DFT results

DFT (r2SCAN) run on Sc₃Ru₂PdGa₃ (space group P6̄2m) finished: unscreened plasma energy of free electrons = 3.71 eV, least unscreened plasma energy over polarisations = 3.11 eV, lowest plasmon = 12.83 eV, sunlight absorbed by an opaque piece = 40 %, daylight through a 10 nm film = 26 %, width of hyperbolic range = 0.00 eV
DFT (r2SCAN) run on Mn₂Fe (space group I4/mmm) finished: unscreened plasma energy of free electrons = 3.25 eV, least unscreened plasma energy over polarisations = 0.78 eV, lowest plasmon = 15.86 eV, sunlight absorbed by an opaque piece = 39 %, daylight through a 10 nm film = 18 %, width of hyperbolic range = 0.00 eV